Simulation summary

Compound	Space group	Case	Functional	Result
NiGe(BO3)2	R-3	temperature: 300	Boltzmann equation in PET-OMat, on a structure that the potential relaxed and DFT didn't	MLIP-predicted mean relative line width of the phonon modes at 300 K from the Peierls-Boltzmann equation 1.00 %; MLIP-BTE fraction of phonon thermal conductivity arising from intermode tunneling at 300 K 1.76 %; four-phonon scattering rate normalized to the total rate for heat-carrying phonons at 300 K (BTE with MLP force constants) 3.9 %; MFP below which phonons contribute 50% of κ_lat at 300 K (ML potential, BTE) 42.9 nm
boric oxide	Fdd2, no. 43	temperature: 300	Boltzmann equation in PET-MAD, on a structure that the potential relaxed and DFT didn't	MLIP-predicted mean relative line width of the phonon modes at 300 K from the Peierls-Boltzmann equation 14.76 %
iron(III) oxide-hydroxide	I4/m, no. 87	temperature: 300	Boltzmann equation in PET-OMat, on a structure that the potential relaxed and DFT didn't	MLIP-predicted mean relative line width of the phonon modes at 300 K from the Peierls-Boltzmann equation 26.92 %
SrV4O9	P4/n	temperature: 300	Boltzmann equation in PET-OMat, on a structure that the potential relaxed and DFT didn't	MLIP-predicted mean relative line width of the phonon modes at 300 K from the Peierls-Boltzmann equation 1.45 %; MLIP-BTE fraction of phonon thermal conductivity arising from intermode tunneling at 300 K 6.85 %; four-phonon scattering rate normalized to the total rate for heat-carrying phonons at 300 K (BTE with MLP force constants) 7.7 %; MFP below which phonons contribute 50% of κ_lat at 300 K (ML potential, BTE) 28.9 nm
Li3Cu2SbTe	P-4m2, no. 115	temperature: 300	Boltzmann equation in PET-MAD, on a structure that the potential relaxed and DFT didn't	MLIP-predicted mean relative line width of the phonon modes at 300 K from the Peierls-Boltzmann equation 11.46 %
CuInGe2N4	I-4	temperature: 300, grain: 20	Boltzmann equation in PET-MAD, on a structure that the potential relaxed and DFT didn't	MLIP-predicted mean relative line width of the phonon modes at 300 K from the Peierls-Boltzmann equation 1.42 %; MLIP-BTE fraction of phonon thermal conductivity arising from intermode tunneling at 300 K 1.05 %; four-phonon scattering rate normalized to the total rate for heat-carrying phonons at 300 K (BTE with MLP force constants) 19.6 %; MFP below which phonons contribute 50% of κ_lat at 300 K (ML potential, BTE) 155.9 nm
pyrochlore neodymium zirconium oxide	-	temperature: 300	Boltzmann equation in PET-OMat, on a structure that the potential relaxed and DFT didn't	MLIP-predicted mean relative line width of the phonon modes at 300 K from the Peierls-Boltzmann equation 12.50 %
KNa2P9	P1, no. 1	temperature: 300	Boltzmann equation in PET-MAD, on a structure that the potential relaxed and DFT didn't	MLIP-predicted mean relative line width of the phonon modes at 300 K from the Peierls-Boltzmann equation 13.45 %
AgAuInGaTe4	I-4, no. 82	temperature: 300	Boltzmann equation in PET-MAD, on a structure that the potential relaxed and DFT didn't	MLIP-predicted mean relative line width of the phonon modes at 300 K from the Peierls-Boltzmann equation 27.10 %
Pb4Bi3Fe2Cr3O16	C2, no. 5	temperature: 300	Boltzmann equation in PET-OMat, on a structure that the potential relaxed and DFT didn't	MLIP-predicted mean relative line width of the phonon modes at 300 K from the Peierls-Boltzmann equation 6.41 %; MLIP-BTE fraction of phonon thermal conductivity arising from intermode tunneling at 300 K 54.67 %; four-phonon scattering rate normalized to the total rate for heat-carrying phonons at 300 K (BTE with MLP force constants) 13.1 %; MFP below which phonons contribute 50% of κ_lat at 300 K (ML potential, BTE) 3.0 nm
BaSn5S6	Pmn2_1, no. 31	temperature: 300	Boltzmann equation in PET-MAD, on a structure that the potential relaxed and DFT didn't	MLIP-predicted mean relative line width of the phonon modes at 300 K from the Peierls-Boltzmann equation 16.54 %
ZnV2O6	C2/m	temperature: 300	Boltzmann equation in PET-MAD, on a structure that the potential relaxed and DFT didn't	MLIP-predicted mean relative line width of the phonon modes at 300 K from the Peierls-Boltzmann equation 12.80 %
TlPbBi2NiNb3O13	P1, no. 1	temperature: 300	Boltzmann equation in PET-OMat, on a structure that the potential relaxed and DFT didn't	MLIP-predicted mean relative line width of the phonon modes at 300 K from the Peierls-Boltzmann equation 4.39 %; MLIP-BTE fraction of phonon thermal conductivity arising from intermode tunneling at 300 K 43.58 %; four-phonon scattering rate normalized to the total rate for heat-carrying phonons at 300 K (BTE with MLP force constants) 13.4 %; MFP below which phonons contribute 50% of κ_lat at 300 K (ML potential, BTE) 3.4 nm
KNaCuAsS4	I-4, no. 82	temperature: 300	Boltzmann equation in PET-MAD, on a structure that the potential relaxed and DFT didn't	MLIP-predicted mean relative line width of the phonon modes at 300 K from the Peierls-Boltzmann equation 9.45 %
Zn2AuGaTe4	I-42m	temperature: 300	Boltzmann equation in PET-MAD, on a structure that the potential relaxed and DFT didn't	MLIP-predicted mean relative line width of the phonon modes at 300 K from the Peierls-Boltzmann equation 10.16 %
Cs2AuIn3Te6	C2/c, no. 15	temperature: 300	Boltzmann equation in PET-MAD, on a structure that the potential relaxed and DFT didn't	MLIP-predicted mean relative line width of the phonon modes at 300 K from the Peierls-Boltzmann equation 37.22 %